compound & symmetry & system & measured & theory & result \\
\hline
Cu2SnSiS4 & P3121 & gap: HSE06, wavelength: 589, thickness: 500 & - & an independent-particle absorption spectrum (r2SCAN, shifted to HSE06's gap) & calculated blueshift of the optical absorption onset from the electronic band gap 0.44 eV; n(589 nm) 2.95; birefringence value (Δn) at λ = 589 nm 0.095 \\
Pb2HfTiO6 & P21/c & gap: HSE06, wavelength: 532, thickness: 500 & - & an independent-particle absorption spectrum (r2SCAN, shifted to HSE06's gap) & calculated blueshift of the optical absorption onset from the electronic band gap 0.61 eV; n(532 nm) 2.53; birefringence value (Δn) at λ = 532 nm 0.042 \\
GaO & P4$_2$/m, tetragonal & - & - & an independent-particle absorption spectrum (r2SCAN, shifted to HSE06's gap) & calculated blueshift of the optical absorption onset from the electronic band gap 0.36 eV; birefringence value (Δn) at λ = 589 nm 0.015; n(589 nm) 1.95 \\
rock-salt CsH & Fm-3m & - & refractive index 1.28 (at 589 nm) & an independent-particle absorption spectrum (r2SCAN, shifted to HSE06's gap) & calculated blueshift of the optical absorption onset from the electronic band gap 0.00 eV; birefringence value (Δn) at λ = 589 nm 0.000; n(589 nm) 1.74 \\
gamma-GeTe & - & - & GeTe (distorted rock-salt, R3m): refractive index 6 (electronic part, low-frequency (long-wavelength) limit) & an independent-particle absorption spectrum (r2SCAN+rVV10, shifted to HSE06's gap) & calculated blueshift of the optical absorption onset from the electronic band gap 0.09 eV; birefringence value (Δn) at λ = 589 nm 0.684; n(589 nm) 4.43 \\
CuSbTeSe & Pnma, orthorhombic & - & - & an independent-particle absorption spectrum (r2SCAN, shifted to HSE06's gap) & calculated blueshift of the optical absorption onset from the electronic band gap 0.17 eV; birefringence value (Δn) at λ = 589 nm 0.729; n(589 nm) 4.89 \\
Cu$_4$Ge$_2$HI$_4$Cl & P-3m1, trigonal & - & - & an independent-particle absorption spectrum (r2SCAN, shifted to HSE06's gap) & calculated blueshift of the optical absorption onset from the electronic band gap 0.00 eV; birefringence value (Δn) at λ = 589 nm 0.086; n(589 nm) 2.55 \\
Rb$_2$CuZnSiAs$_3$ & Pm, monoclinic & - & - & an independent-particle absorption spectrum (r2SCAN, shifted to HSE06's gap) & calculated blueshift of the optical absorption onset from the electronic band gap 0.57 eV; birefringence value (Δn) at λ = 589 nm 1.653; n(589 nm) 3.25 \\